Simulation summary

According to r2SCAN+rVV10//rev-vdW-DF2, the dissociation of BH₂N(C(CH₃)(NCH₃))(CH₃)* into Me-amd* and BH₂* on Cu(111) (Me-amd: N,N'-dimethylacetamidinate) (remark: not checked against measurements) has a reaction energy (each species adsorbed separately) of 1.03 eV.
At the r2SCAN+rVV10 level, the reaction N-H* + Hf(NO3)4 → N-Hf(NO3)3* + HNO3 on β-Si3N4(0001) with 6.0 OH and 6.0 NH per nm² (1.50 nm² cell) (remark: not checked against measurements; other bonds change too; the slab has a lower form) shows a reaction energy (from the separated reactants to the adsorbed products) of -0.10 eV, a reaction energy (from the separated reactants to the separated products) of 0.53 eV and a desorption energy of the gaseous product of 0.63 eV.
According to r2SCAN+rVV10, the reaction Hf(NMe2)4 → Hf(NMe2)3* + NMe2* (Hf(NMe2)4 = tetrakis(dimethylamido)hafnium) at a full inhibitor layer of acetic acid (bound by AcOH → C2H3O2* + ½ H2; 6.8 per nm²), less one molecule per cell, on clean (0001) facet of Co (1.47 nm² supercell) (remark: not checked against measurements) has a reaction energy (from the separated reactants to the adsorbed products) of -0.64 eV.
According to RPBE//rev-vdW-DF2, the reaction CH4* → CH3* + H* on Ni(111) (remark: not checked against measurements) has a reaction energy (each species adsorbed separately) of 0.42 eV.
According to rev-vdW-DF2, CCCC* → CCC* + C* on Co/Si-terminated CoSi(100) (remark: not checked against measurements; the surface itself rearranges) has a reaction energy (each species adsorbed separately) of 0.33 eV.
According to rev-vdW-DF2, the H-transfer step from adsorbed AlHBr₂ to the W(110) surface, AlHBr₂* → AlBr₂* + H* (remark: this method puts whole depositions too far uphill; a bond is so stretched that an adsorbate may be little more than its pieces) has a reaction energy (each species adsorbed separately) of -0.41 eV.
According to r2SCAN+rVV10, the reaction [C4H9S]* + Mo(MeCp)(CO)2(NO) → [C4H9S]Mo(MeCp)(CO)(NO)* + CO (Mo(MeCp)(CO)2(NO) = dicarbonyl(methylcyclopentadienyl)(nitrosyl)molybdenum) at a full inhibitor layer of butanethiol (bound by BuSH → C4H9S* + ½ H2; 5.6 per nm²), less one molecule per cell, on pristine (100) surface of TiN (1.78 nm² supercell) (remark: not checked against measurements; other bonds change too; the reference layer relaxed to a lower form) has a reaction energy (from the separated reactants to the adsorbed products) of 0.68 eV and a reaction energy (from the separated reactants to the separated products) of 0.81 eV.
According to rev-vdW-DF2//r2SCAN+rVV10, the reaction MoOF4 → MoOF3* + F* at a full inhibitor layer of aniline (bound by aniline + OH* → C6H6N* + H2O; 4.5 per nm²) on OH-terminated amorphous Al₂O₃ (7.2 OH nm⁻²) (1.11 nm² supercell) (remark: not checked against measurements; in the adsorbed product the ligand only bridges to the surface; one patch of a glass that a learned potential made; the slab has a lower form) has a reaction energy (from the separated reactants to the adsorbed products) of 0.18 eV.
According to ωB97M-V//r2SCAN+rVV10 with a CCSD(T) cluster correction, the reaction O-H* + (O)2GaMe* → (O)3Ga* + CH4 (later ligand exchange; following O-H* + GaMe3 → O-GaMe2* + CH4 and then O-H* + O-GaMe2* → (O)2GaMe* + CH4; the grafted Ga is bonded to two O of the surface) on amorphous SiO2 with 4.1 OH per nm² (1.45 nm² cell) (remark: not checked against measurements; may be largely strain; one patch of a glass that a learned potential made) has a reaction energy (to the separated products) of 1.44 eV, a reaction energy (to the adsorbed products, before desorption) of 1.19 eV and a desorption energy of the gaseous product of 0.24 eV.
At the rev-vdW-DF2//r2SCAN+rVV10 level, the reaction [C4H10O3P]H* + HfCl4 → [C4H10O3P]HfCl3* + HCl at a full inhibitor layer of butylphosphonic acid (bound by BuPO3H2 + OH* → PC4H10O3* + H2O; 3.4 per nm²) on amorphous TiO2 with 4.1 OH per nm² (1.46 nm² cell) (remark: not checked against measurements; one patch of a glass that a learned potential made) shows a reaction energy (from the separated reactants to the separated products) of -0.55 eV.
At the rev-vdW-DF2 level, the reaction HCOOH* → COOH* + H* on Mo(110) (remark: not checked against measurements) shows a reaction energy (each species adsorbed separately) of -0.42 eV.
At the rev-vdW-DF2 level, the elementary step cyclo[C(CH₂CH₃)CH(O)CHCHCHCH]* + O* -> cyclo[C(CH₂CH₂)CH(O)CHCHCHCH]* + OH* on the Ru(10-15) surface (remark: not checked against measurements) shows a reaction energy (each species adsorbed separately) of 0.04 eV.
According to optB88-vdW//rev-vdW-DF2, cleavage of AlH(CH₃)₂* into AlH(CH₃)* and CH₃* on γ-TiAl(110) terminated by Al (remark: this method puts whole depositions too far uphill) has a reaction energy (each species adsorbed separately) of 0.01 eV.
According to r2SCAN+rVV10, the reaction Si-C + NH3 → Si-NH2 + H-C of one molecule with one Si-C bond in hydrogenated amorphous silicon carbide (a-SiC:H, 42 at.% H, Si₄₀C₄₄H₆₀ cell) (averaged over 3 representative bonds) (remark: this method missed its lab check on reaction energies; the glass is a bond-switching model) has a reaction energy (from the free gas and the empty glass, negative if favourable) of 1.80 eV.
At the r2SCAN on r2SCAN+rVV10 geometries level, the reaction Si-O + HF → Si-F + H-O of one molecule with one Si-O bond in glassy MgSiO₃ (for cleavage of one typical Si–O bond of length 1.61 Å, Si center bound to 4 O, departing O bound to 2 Si and 1 Mg, angles at O of 126° and 130° to the bond) (remark: the same calculation in r2SCAN+rVV10 missed its lab check on reaction energies; a learned potential made the glass; other bonds change too; the search is unsure in glasses with a metal; the attacked bond doesn't fully break) shows a reaction energy (from the free gas and the empty glass, negative if favourable) of 0.21 eV.
According to r2SCAN+rVV10//rev-vdW-DF2, the reaction CO2* → CO* + O* on Rh(211) (remark: not checked against measurements; the slab's lower magnetic state isn't used) has a reaction energy (each species adsorbed separately) of -0.47 eV.